| compound | functional | remark | εd (surface-layer Cu, EF = 0) [eV] |
|---|---|---|---|
| Cu3Al surface alloy on Cu(100), confined to the top layer | r2SCAN+rVV10 | the added element's arrangement is assumed | -2.74 |